Computed values

When Al at the Σ17 (410)[001] symmetric tilt grain boundary in fcc Cu (occupying Cu lattice sites, 1.26 solutes per nm²) is calculated with r2SCAN, the minimum Al-Cu distance is 2.60 Å, the Bader charge on the aluminum solute is 1.32 e and the increase in normal expansion over the pure, solute-free grain boundary is 0.03 Å.